formula	symmetry	case	measured	method	remark	result
L12 Pd3Pt	Pm-3m	-	-	PET-OMAD-S (machine-learned potential)	-	E_form 0.0 eV per atom
O3-NaCrO2	#166	S_O, 1 in every 14 substituted	-	SCAN	not the ground state	total spin moment m_s of the cell 21 μ_B; largest on-site spin moment 2.863 μ_B
YSc	P-6m2	neutral Sc vacancy, under -2.4% of biaxial strain in the (0001) plane, 36-atom cell	-	PBEsol	-	mean outward relaxation of the nearest neighbours around the defect 0.020 angstrom; maximum change in position of a host atom 0.065 angstrom
tetradymite-type Bi2Se2Te	-	-	formation enthalpy -128 kJ/mol, or -0.265 eV/atom	PBE	doubtful: it includes the strain energy of another functional's geometry	E_form -0.3 eV per atom
TiWN	P3m1	(11-20) surface, 7.5 Å film	-	PBE	-	mean density of states in a window of roughly ±0.2 eV centred on E_F 0.684 states/eV per atom
Zr2N2ClBr	-	Bi_Zr (site 1 of 2) in a sheet, 1 in every 8 substituted	-	r²SCAN	doubtful	electron affinity 6.6 eV
InGaAl2Se6	#146	neutral v_Se (site 1 of 2), cell size N_atoms = 30	-	LDA	-	calculated largest energy gap near the Fermi level 0.646 eV; calculated energy of the lowest unoccupied state relative to the highest occupied state 0.646 eV
CoNiSi4	#123	-	-	PBE	-	cell parameter a 3.812 angstrom; c lattice constant 5.367 angstrom; crystallographic density D_x 4.896 g cm⁻³; mean distance to the closest neighbouring atom 2.322 angstrom; separation of the closest pair of atoms 2.318 angstrom